First-principles data

amorphous Ge32Si33S35 (at.%) | r2SCAN+rVV10 (remark: a learned potential made the glass) | mean Born charge (Ge) 0.53 e | mean Born charge (S) -1.79 e | mean Born charge (Si) 1.38 e
amorphous Ge32As20Te20Se28 (at.%) | r2SCAN+rVV10 (remark: a learned potential made the glass) | mean Born charge (As) 0.31 e | mean Born charge (Ge) 2.02 e | mean Born charge (Se) -1.76 e | mean Born charge (Te) -1.17 e
amorphous (ZnO)0.7(ZrO2)0.3 | r2SCAN+rVV10 (remark: a learned potential made the glass) | mean Born charge (O) -2.32 e | mean Born charge (Zn) 2.16 e | mean Born charge (Zr) 5.04 e
amorphous (ZnO)0.784(In2O3)0.136(WO3)0.08 | r2SCAN+rVV10 (remark: a learned potential made the glass) | mean Born charge (In) 3.21 e | mean Born charge (O) -2.11 e | mean Born charge (W) 5.71 e | mean Born charge (Zn) 2.14 e
amorphous Si59Ca26B15 oxynitride with 39% N | r2SCAN+rVV10 (remark: a learned potential made the glass) | mean Born charge (B) 1.92 e | mean Born charge (Ca) 2.40 e | mean Born charge (N) -2.16 e | mean Born charge (O) -1.87 e | mean Born charge (Si) 3.14 e
amorphous Hf53Y47 oxynitride with 22% N | r2SCAN+rVV10 (remark: a learned potential made the glass) | mean Born charge (Hf) 4.65 e | mean Born charge (N) -3.10 e | mean Born charge (O) -2.56 e | mean Born charge (Y) 3.83 e
amorphous Ge13Sb35Te25Se27 (at.%) | r2SCAN+rVV10 (remark: a learned potential made the glass) | mean Born charge (Ge) 2.21 e | mean Born charge (Sb) 2.53 e | mean Born charge (Se) -2.47 e | mean Born charge (Te) -2.02 e
amorphous (SiO2)0.667(La2O3)0.26(P2O5)0.073 | r2SCAN+rVV10 (remark: a learned potential made the glass) | mean Born charge (La) 4.03 e | mean Born charge (O) -1.92 e | mean Born charge (P) 3.57 e | mean Born charge (Si) 3.24 e
amorphous (SiO2)0.508(Al2O3)0.13(ZnO)0.237(BaO)0.124 | r2SCAN+rVV10 (remark: a learned potential made the glass) | mean Born charge (Al) 2.66 e | mean Born charge (Ba) 2.63 e | mean Born charge (O) -1.74 e | mean Born charge (Si) 3.11 e | mean Born charge (Zn) 2.00 e
amorphous SiO0.24N1.173 | r2SCAN+rVV10 (remark: a learned potential made the glass) | mean Born charge (N) -2.38 e | mean Born charge (O) -2.02 e | mean Born charge (Si) 3.28 e
amorphous Hf0.5Lu0.39Si0.11O1.475N0.22 | r2SCAN+rVV10 (remark: a learned potential made the glass) | mean Born charge (Hf) 4.79 e | mean Born charge (Lu) 3.72 e | mean Born charge (N) -2.86 e | mean Born charge (O) -2.43 e | mean Born charge (Si) 3.41 e
amorphous Ge31As31S38 (at.%) | r2SCAN+rVV10 (remark: a learned potential made the glass) | mean Born charge (As) 0.04 e | mean Born charge (Ge) 2.18 e | mean Born charge (S) -1.82 e
amorphous Ge26Te49S25 (at.%) | r2SCAN+rVV10 (remark: a learned potential made the glass) | mean Born charge (Ge) 2.45 e | mean Born charge (S) -1.88 e | mean Born charge (Te) -0.33 e
amorphous 49.3PbO·50.7SiO2 | r2SCAN+rVV10 (remark: a learned potential made the glass) | mean Born charge (O) -2.05 e | mean Born charge (Pb) 2.86 e | mean Born charge (Si) 3.33 e
amorphous Ge18S82 (at.%) | r2SCAN+rVV10 (remark: a learned potential made the glass) | mean Born charge (Ge) 2.42 e | mean Born charge (S) -0.53 e
amorphous (SiO2)0.964(La2O3)0.036 | r2SCAN+rVV10 (remark: a learned potential made the glass; the cells have voids) | mean Born charge (La) 3.60 e | mean Born charge (O) -1.64 e | mean Born charge (Si) 3.21 e
amorphous Se75Ge25 | r2SCAN+rVV10 (remark: a learned potential made the glass) | mean Born charge (Ge) 2.39 e | mean Born charge (Se) -0.80 e
amorphous Ge16As9P7Se68 | r2SCAN+rVV10 (remark: a learned potential made the glass) | mean Born charge (As) 1.71 e | mean Born charge (Ge) 2.43 e | mean Born charge (P) 1.46 e | mean Born charge (Se) -0.95 e
amorphous (SiO2)0.82(MgO)0.18 | r2SCAN+rVV10 (remark: a learned potential made the glass) | mean Born charge (Mg) 1.99 e | mean Born charge (O) -1.63 e | mean Born charge (Si) 3.18 e
amorphous Si66Ca34 oxide | r2SCAN+rVV10 (remark: a learned potential made the glass) | mean Born charge (Ca) 2.35 e | mean Born charge (O) -1.72 e | mean Born charge (Si) 3.11 e
amorphous Ge12As15Te10Se63 (at.%) | r2SCAN+rVV10 (remark: a learned potential made the glass) | mean Born charge (As) 1.74 e | mean Born charge (Ge) 2.49 e | mean Born charge (Se) -0.97 e | mean Born charge (Te) 0.68 e
amorphous Ge6Te34Se60 (at.%) | r2SCAN+rVV10 (remark: a learned potential made the glass) | mean Born charge (Ge) 2.58 e | mean Born charge (Se) -0.78 e | mean Born charge (Te) 0.92 e
amorphous Al0.58Zr0.42O0.734N0.651 | r2SCAN+rVV10 (remark: a learned potential made the glass) | mean Born charge (Al) 2.81 e | mean Born charge (N) -2.86 e | mean Born charge (O) -2.39 e | mean Born charge (Zr) 4.71 e
amorphous (B2O3)0.345(Al2O3)0.336(SiO2)0.319 | r2SCAN+rVV10 (remark: a learned potential made the glass) | mean Born charge (Al) 2.79 e | mean Born charge (B) 2.24 e | mean Born charge (O) -1.66 e | mean Born charge (Si) 3.19 e